a-Al2O3 with an OH site density of 7.2 sites/nm², reaction O-H* + Mo(NtBu)2(NMe2)2 → O-Mo(NtBu)2(NMe2)* + HNMe2 (Mo(NtBu)2(NMe2)2 = bis(tert-butylimido)bis(dimethylamido)molybdenum) at a full inhibitor layer of acetylacetone (enol) (bound by Hacac + OH* → C5H7O2* + H2O; 3.6 per nm²), less one molecule per cell,, slab cell with a surface area of 1.11 nm² | optB88-vdW//r2SCAN+rVV10 (remark: not checked against measurements; one patch of a glass that a learned potential made; the slab has a lower form) | E(adsorbed products) − E(separated reactants): 0.01 eV | ΔE_rxn (separated reactants → separated products): 0.34 eV
gaseous tetrakis(diethylamido)hafnium (Hf(NEt2)4), C atom (bonded to 2 H, N and C; one of 8 alike), gas phase, single molecule | PBEsol ΔSCF on r2SCAN+rVV10 geometries (remark: its lab check passed, but lacked some of these elements) | vacuum-referenced C 1s core-level binding energy calibrated against one experimental peak: 290.62 eV | XPS chemical shift of C 1s vs. C bonded to 4 H in CH4(g): -0.22 eV
densified amorphous SiO2, one triplet O2 molecule, at one cell's lowest site, centred 2.8 Å from the nearest atom of the undisturbed glass, closest contact O to O 2.69 Å | rev-vdW-DF2 on r2SCAN+rVV10 geometries (remark: not checked against measurements; the glass is a bond-switching model; the search can miss sites where the gas takes an electron or reacts) | E_sol (vs. free gas, < 0 if bound): -0.01 eV
hydroxylated bixbyite Y2O3(111) (3.1 bridging OH per nm²) with adsorbed TiCl4, coverage 0.52 per nm², reacted: split into TiCl3 (on O and Y) and Cl (on Y), 1 Ti-Cl bond opened | HSE06-D3//r2SCAN+rVV10 (remark: not checked against measurements; other products may be lower) | reactive adsorption energy relative to the gas-phase molecule (negative = exothermic): -5.45 eV
bare Mo(110), Zn atom (bonded to 4 Mo of the surface) of the adsorbed product of the step ZnEt* → Zn* + Et* (earlier: ZnEt2 dissociates at its bond to Et), coverage 0.89 per nm² | r2SCAN on r2SCAN+rVV10 geometries (remark: the product may have lower forms) | ground-state Bader charge of Zn: -0.18 e | Bader charge of Zn with the core hole (hole charge included): -0.13 e | adsorbate Bader electron gain in the core-hole state (overstates charge transfer): 0.93
bare (0001)-oriented β-Si3N4 surface, C atom (bonded to H and 2 C, and to Si of the surface; C-C 1.47 to 1.57 Å, C-surface Si 1.95 Å) of intact adsorbed aniline, at a coverage of 0.67/nm² | HSE06 ΔSCF on r2SCAN+rVV10 geometries (remark: not checked against measurements; the surface is metastable, as it has a lower form) | core-level C 1s binding-energy shift (relative to C bonded to H and 2 C in gaseous aniline, 1.39 and 1.39 Å from its heavy neighbours): 0.21 eV
monoclinic hafnium oxide, Ni(Hf) center, charge 0, spin 1, about C1 symmetry, nucleus: O with 1 Ni at 2.08 Å and 3 Hf at 2.09 to 2.20 Å, 2.08 Å from the atom with the most spin | r2SCAN on HSE06 geometries (remark: the ground state is unsure) | ¹⁷O quadrupole coupling constant: -2.02 MHz | spin density integrated over the atom's Voronoi cell: 0.084 electrons
amorphous InGaZnO4 of low density (5.53 g/cm³), Zn atom (bonded to 5 O; 3.65 Å from the defect) at an O vacancy holding one H (charge +1; as H on metal; the missing O was bonded to 3 In and 1 Zn; nearest metals In at 1.8 Å, In at 2.5 Å, In at 2.8 Å, In at 2.9 Å and Zn at 3.0 Å) | DFT-r2SCAN (remark: such values missed their lab check; a learned potential made the glass) | C_Q (e²qQ/h) of ⁶⁷Zn: -4.7 MHz | asymmetry parameter η of the electric field gradient tensor: 0.15
one Hf atom on a free-standing 1H-MoS2 sheet with an O impurity on one S site of the upper surface | RPBE on r2SCAN+rVV10 geometries (remark: the same calculation in r2SCAN+rVV10 missed its lab check) | energy at the top of the pass-through barrier, relative to the atom far from the sheet: -0.29 eV | E_TS for penetration vs. adatom on the pristine sheet: 1.64 eV
intermediate in the aqueous oxidation of the Si-Si bond of Si(SiH3)F2-SiH3 (a cluster model of silicon) by H2O2 with F⁻, 3 further explicit waters, etchant at 1 mol/L, its parts already together, multistep oxidation; at this point: adduct | ωB97M-V/SMD//B3LYP-D4 | Wiberg bond index of the Si–Si bond to the leaving group: 0.89 | central Si atomic charge (IAO): 1.17 e | charge of the departing Si atom in the intrinsic atomic orbital basis: 0.30 e | Si–O Wiberg index for the newly created bond: 0.52
gas-phase dissociative ionization e⁻ + Ta(O)Me2 → Ta(O)Me⁺ + CH3 + 2 e⁻ | ωB97M-V//ωB97X-D3(BJ) (remark: not checked against measurements) | thermochemical threshold at 0 K: 10.74 eV
Y + Xe system (two neutral atoms in free space), energies in the center-of-mass system, collision at zero impact parameter, lowest state found | scalar-relativistic Hartree-Fock (remark: not checked against measurements) | minimum interatomic separation R_min in a collision at 1000 eV: 0.709 Å | minimum interatomic separation R_min in a collision at 3000 eV: 0.501 Å